According to DFT (r2SCAN), As on an interstitial site at the Shockley partial with a 90° angle between Burgers vector and dislocation line in Si (silicon) (Fd-3m) (Burgers vector 1/6⟨112⟩, line along ⟨110⟩, glide plane (111), core structure: glide set, with the single-period reconstruction, one defect per 15.4 Å of line) (remark: this method missed its lab check; the clean core has a lower form, which was corrected for) has a segregation energy to the dislocation with E_F at VBM + 0.08 eV, sign chosen so that positive means attraction of 2.30 eV and a segregation energy to the dislocation with E_F at VBM + 0.59 eV, sign chosen so that positive means attraction of 2.60 eV.
At the ωB97X-D3(BJ) level, gaseous SiCl3(iPr-amd) (name: trichloro(N,N'-diisopropylacetamidinato)silane) shows a ZPE of 6.913 eV.
According to RPBE//r2SCAN+rVV10, the reaction CH3* + H* → CH4(g) (recombinative desorption) at two bonded surface atoms (In-CH3 and P-H) on otherwise clean InP(111)A-2×2 (1.80 nm² slab cell) (remark: not checked against measurements) has an energy of reaction to the separated products of -0.63 eV, an energy change of reaction up to the adsorbed products of -0.55 eV and a desorption energy of the gaseous product of -0.08 eV.
At the PBE0-D3(BJ)//ωB97X-D3(BJ) level, the gas-phase dissociative ionization e⁻ + Ge(MeCp)2 → Ge(MeCp) + MeCp⁺ + 2 e⁻ (remark: not checked against measurements; a ground state's spin is unsure) shows a thermochemical threshold E_th(0 K) of 10.57 eV.
At the HISS level, Hf(In)–V(O) in cubic indium sesquioxide (In site in a shell of 6 O, mean radius 2.19 Å, charge states +2 and +1 with net moments of 1 μB and 0 μB respectively) (remark: the pair isn't bound at some charges; from an extrapolated curve; such barriers missed their lab check, and real ones can be far lower) shows a classical barrier for electron capture at charge state +2 (configuration-coordinate diagram) of 0.01 eV and an E_b (Marcus), electron capture, q = +2 of 0.02 eV.
At the DFT (r2SCAN) level, a Ga atom (bonded to 4 O; 3.73 Å from the defect) at an O vacancy (charge 0; the missing O was bonded to 2 Ga and 1 Zn; nearest metals Ga at 1.6 Å, Zn at 1.8 Å, Ga at 2.3 Å, Ga at 2.5 Å and Zn at 3.4 Å) in amorphous Ga-Zn oxide (Ga:Zn = 2:1) (remark: such values missed their lab check; a learned potential made the glass) shows a C_Q(⁷¹Ga) of 19.5 MHz and a quadrupolar asymmetry parameter η_Q of 0.51.
According to HISS + one-dimensional multiphonon theory with HSE06 coupling, Al(Zn)–V(Zn) in InGaZnO₄ (IGZO) (P2/m) (cation-ordered structure, total magnetic moment 1 μB for q = 0 and 0 μB for q = -1) (remark: one charge is never the lowest (negative U); the carrier changes its orbital on the way; from an extrapolated curve; near or past the s-wave limit, so it only shows fast capture; such values missed their lab check badly, and real capture can be far faster) has a direct non-radiative multiphonon capture cross-section for holes at 300 K, defect initially in charge state -1 of 1.3e-13 cm².
At the PBEsol on HSE06 geometries level, Sr on Hf's site next to W on Hf's site in monoclinic HfO2 (P21/c) (charge -1, spin 1/2, about C1 symmetry, nucleus: Hf with 7 O at 2.04 to 2.22 Å, 3.39 Å from the atom with the most spin) (remark: hardly checked against measurements for such a metal; the isotropic part lacks core polarization) shows a ¹⁷⁷Hf Fermi contact hyperfine interaction of 25.9 MHz and a ¹⁷⁷Hf anisotropic hyperfine parameter b (A∥ = a + 2b) of 0.77 MHz.